Calculated properties

Q: What does SCAN+rVV10 give for Ag-site Pb in CsAgO in I4/mmm (substitution level 1/12)?
A: The net spin moment of the cell is 1 μB and the largest spin moment on one atom is 0.211 μB.

Q: What does PBEsol+DMFT give for a (100)-oriented Sc4FeCo3 surface in I4/mmm (4.3 Å thick film)?
A: The largest lasting moment of a d shell in the paramagnet is 1.548 μB, the largest instantaneous moment of a d shell is 2.174 μB and the mass enhancement of the quasiparticles is 2.203.

Q: What does r2SCAN give for the (10-10) surface of YbFe2 in P63/mmc (4.3 Å film) (remark: doubtful: it includes the strain energy of another functional's geometry)?
A: The surface energy is 0.7 J/m².

Q: What does PBEsol give for Ge-site Si in Ca3GeN in Pm-3m (substitution level 1/8)?
A: The substitution energy is 0.5 eV.

Q: What does PBEsol give for a neutral Ru vacancy in Sc3Ru2Ir in P4/mmm (24-atom cell, from the pure elements) (remark: doubtful)?
A: The formation energy is 0.9 eV.

Task: estimate the HISS result for a (100)-oriented MgSnO2 surface in Ama2 (14.5 Å thick film).
Answer: ionization potential 5.2 eV

Q: What does HSE06 give for a neutral vacancy on the Fe sublattice (site 2 of 3) in Fe5Pt6Ni in Cmmm (relative to the pure elements, supercell of 36 atoms) (remark: doubtful: it includes the strain energy of another functional's geometry)?
A: The formation energy is 1.5 eV.

Q: What does r2SCAN give for Ba7PbSi4O16 in Pm?
A: The calculated band gap is 4.9 eV.